Q: What does r²SCAN with HSE06 band edges give for P at the O position in B4 zinc oxide (remark: an unsure finite-size correction; the host's gap may be too narrow; this method missed its lab check)?
A: The transition level (+5/+3) above E_v is 1.19 eV, the transition level (+5/+3) below E_c is 1.35 eV, the transition level (+3/0) above E_v is 1.45 eV and the transition level (+3/0) below E_c is 1.10 eV.

Q: What does r²SCAN with a full core hole give for an O atom (neighbours In at 2.08 Å (which has 5 O), In at 2.11 Å (4 O), In at 2.15 Å (5 O); 2.4 Å from the defect) at an O vacancy (charge 0; the missing O was bonded to 4 In; nearest metals In at 1.7 Å, In at 2.1 Å, In at 2.2 Å, In at 2.4 Å and Ga at 3.4 Å) in amorphous In-Ga-Zn oxide (In:Ga:Zn = 3:1:2) (1 eV broadening, energy scale calibrated to ZnO's measured peak) (remark: not checked against measurements; a learned potential made the glass; includes a lasting rearrangement of the glass)?
A: The σ_peak (O K-edge absorption, 1st of 4 peaks) is 0.70 Mb, the σ_abs at O K-edge peak 2 of 4 is 0.72 Mb, the σ_peak (O K-edge XAS, peak 3 of 4) is 0.74 Mb and the σ_peak (O K-edge, peak 4 of 4) is 0.42 Mb.

Task: estimate the GGA-PBEsol result for vacancy-mediated Pd diffusion on the Ti sublattice in hcp titanium (path: the lowest for long-range travel within one plane) (remark: a rival form or path lies close; this method missed its lab check).
Answer: activation volume for migration (positive when the barrier increases with pressure) 1.2 Å^3, ∂E_m/∂ε_biax in the (001) plane, tensile strain positive -15 meV/%, smallest signed change in migration barrier per unit tensile strain over all orientations, uniaxial stress along [100] -32 meV/% and largest (most positive) strain coefficient of the migration energy among orientations, under uniaxial tension along [100] 51 meV/%

Task: estimate the rev-vdW-DF2 result for SiHCl2 on Co/Si-terminated CoSi(100) with 3.4 preadsorbed CO per nm² (slab area 1.17 × 10⁻¹⁴ cm² per cell) (remark: this method missed its lab check on clean surfaces).
Answer: formation energy E_f with respect to gaseous HCl, SiH4 and H2 -3.06 eV and shift in adsorption energy vs. the clean surface (positive if weaker) 0.05 eV

Task: estimate the B3LYP-D4/C-PCM result for the fourth transition state in the aqueous oxidation of the Ga-As bond of Ga(OH)2(H2O)-AsH2 (a cluster model of GaAs) by HO2⁻ (3 further explicit waters, etchant at 1 mol/L, multistep oxidation; at this point: Ga-As breaks and 2 H transfers).
Answer: r(Ga–As_leaving) 2.577 Å and imaginary frequency magnitude 418 cm-1

Q: What does CCSD(T)//ωB97X-D3(BJ) give for gaseous BMe2(CH2SiMe3) (name: dimethyl(trimethylsilylmethyl)borane)?
A: The vertical ionization energy is 9.99 eV and the adiabatic ionisation potential (AIP) is 9.10 eV.

Task: estimate the HSE06 ΔSCF on r²SCAN+rVV10 geometries result for a C atom (bonded to 3 H, and to Al of the surface) of intact adsorbed InMe3 on bare, unpassivated amorphous Al2O3 (adsorption density 0.90 nm⁻²) (remark: not checked against measurements; one small patch, and a learned potential made the glass; partly dissociated, with a bond stretched by over 18%; at best metastable, as a reacted form is lower).
Answer: ΔBE(C 1s) vs. C bonded to 3 H and In in InMe3(g) -0.05 eV

Task: estimate the r²SCAN result for an O atom (bonded to 4 Zn; to 5 Zn without the defect; 2.88 Å from the defect) at an O vacancy holding one H (charge -1; as H on metal; the missing O was bonded to 4 Zn; nearest metals Zn at 1.7 Å, Zn at 1.8 Å, Zn at 2.3 Å, Zn at 3.2 Å and Zn at 3.4 Å) in a-In-Zn-O (cation ratio In:Zn = 1:2) (remark: not checked against measurements; a learned potential made the glass; it may ionize in a larger cell; metals trap two of the electrons, and in HSE06 such forms are almost never as stable as charge +1; includes a lasting rearrangement of the glass; without the cell's charged background, about 0.2 eV higher per unit of positive charge; with the core hole its sign may differ).
Answer: O 1s binding energy shift without final-state effects, relative to the O average in the defect-free film -0.04 eV and O 1s binding energy shift in the initial-state approximation, relative to the same atom without the defect -0.02 eV

Task: estimate the harmonic transition-state theory on RPBE//rev-vdW-DF2 result for the reaction Rh(cyclo[CH2CH2CHCHCH2CHCHCH])(EtCp)* → Rh(EtCp)* + cyclo[CH2CH2CHCHCH2CHCHCH]* on Rh(100) (remark: a bond is so stretched that an adsorbate may be little more than its pieces; close to its periodic image, so may depend on the cell's size; the barrier may be far too high, as the path may not begin at the reactant's lowest pose; the path may not begin at the reactant's pose; DFT didn't follow the whole path; the saddle is mainly another motion than the bond's breaking).
Answer: lg(k_fwd/s⁻¹) at 200 °C 0.1, lg(k_fwd/s⁻¹) at 300 °C 2.1 and lg(k_fwd/s⁻¹) at 400 °C 3.6

Task: estimate the LAK on r²SCAN geometries result for an O atom (bonded to 1 In, 1 Ga and 1 Zn; 3.06 Å from the defect) at interstitial H (charge -1; as a hydroxyl; nearest metals Zn at 2.6 Å, In at 2.7 Å, Ga at 2.8 Å, Zn at 2.8 Å and In at 2.8 Å) in a-In–Ga–Zn–O with cation ratio In:Ga:Zn = 5:1:6 (remark: such values missed their lab check; a learned potential made the glass; it may ionize in a larger cell; metals trap two of the electrons, and in HSE06 such forms are almost never as stable as charge +1).
Answer: oxygen-17 quadrupolar coupling C_Q 3.87 MHz

Task: estimate the RPBE//r²SCAN+rVV10 result for the etch step (*Ge)GeBr3 → *GeBr + GeBr2(g) (GeBr2 leaving) on (111)-oriented germanium in which every top surface atom carries one H atom (simulation box with 1.25 nm² in-plane area) (remark: r2SCAN+rVV10 missed its lab check on barriers).
Answer: activation energy 0.82 eV and overall activation energy (maximum energy rise from any state to any later state, desorption included) 0.82 eV

Task: estimate the GGA-PBEsol result for the band of the symmetric C-H stretch of CH3 bonded to N (one mode per cell) at the reacting site after the step SiMe3(NMe2) → SiMe3* + NMe2* on adsorbate-free InP(110) (computational cell 1.5 nm² in area) (remark: the product may have lower forms).
Answer: harmonic normal-mode frequency 2813 cm-1